{"compound": "Cd3BeS4", "space_group": "I-42m", "method": "PBEsol, Reuss's bound at 300 K", "bulk modulus in the Reuss approximation at 300 K calculated with the PBEsol functional [GPa]": 67}
{"compound": "Gd2Ir5Be2Sn", "space_group": "P4/mbm", "method": "PBEsol, Reuss's bound at 300 K", "bulk modulus in the Reuss approximation at 300 K calculated with the PBEsol functional [GPa]": 179}
{"compound": "LaRhGe3", "space_group": "I4mm", "method": "PBEsol, Reuss's bound at 300 K", "bulk modulus in the Reuss approximation at 300 K calculated with the PBEsol functional [GPa]": 104.3}
{"compound": "BaRh3O6", "space_group": "Cmcm", "method": "PBEsol, Reuss's bound at 300 K", "bulk modulus in the Reuss approximation at 300 K calculated with the PBEsol functional [GPa]": 94}
{"compound": "Th3InN", "space_group": "Pm-3m", "method": "PBEsol, Reuss's bound at 300 K", "bulk modulus in the Reuss approximation at 300 K calculated with the PBEsol functional [GPa]": 99}
{"compound": "CsPaSe3", "space_group": "Pm-3m", "method": "PBEsol, Reuss's bound at 300 K", "bulk modulus in the Reuss approximation at 300 K calculated with the PBEsol functional [GPa]": 56}